DFT results

Calculations on orthorhombic CsMgInF6 in Imma, orthorhombic with r²SCAN yield a nearest-neighbour bond length d(Mg–F) of 1.93 Å, a nearest-neighbour bond length d(In–F) of 2.06 Å and a nearest-neighbour bond length d(Cs–F) of 3.09 Å.

Calculations on monoclinic Sr2PtCl8 in C2/m, monoclinic with r²SCAN+rVV10 yield a nearest-neighbour bond length d(Pt–Cl) of 2.31 Å and a nearest-neighbour bond length d(Sr–Cl) of 2.79 Å.

Calculations on monoclinic Cu3CdCl8 in C2/m, monoclinic with r²SCAN+rVV10 yield a nearest-neighbour bond length d(Cu–Cl) of 2.29 Å and a nearest-neighbour bond length d(Cd–Cl) of 2.52 Å.

With r²SCAN+rVV10, we obtain for triclinic C15H9NO3 in P-1, triclinic a nearest-neighbour bond length d(C–H) of 1.08 Å, a nearest-neighbour bond length d(C–O) of 1.22 Å, a nearest-neighbour bond length d(C–N) of 1.36 Å and a shortest C–C distance of 1.37 Å.

With r²SCAN, we obtain for Sc6Ti7Ni16 in Fm-3m a nearest-neighbour bond length d(Ti–Ni) of 2.41 Å and a nearest-neighbour bond length d(Sc–Ni) of 2.89 Å.

Calculations on orthorhombic Hf2TiC2 in Pmmn, orthorhombic with r²SCAN yield a nearest-neighbour bond length d(Ti–C) of 2.10 Å and a nearest-neighbour bond length d(Hf–C) of 2.22 Å.

Calculations on monoclinic InTi2I6 in C2, monoclinic with r²SCAN+U+rVV10 yield a nearest-neighbour bond length d(Ti–I) of 2.83 Å and a nearest-neighbour bond length d(In–I) of 3.36 Å.

With r²SCAN, we obtain for orthorhombic YMg5Rh2 in Immm, orthorhombic a nearest-neighbour bond length d(Mg–Rh) of 2.63 Å and a nearest-neighbour bond length d(Y–Rh) of 2.97 Å.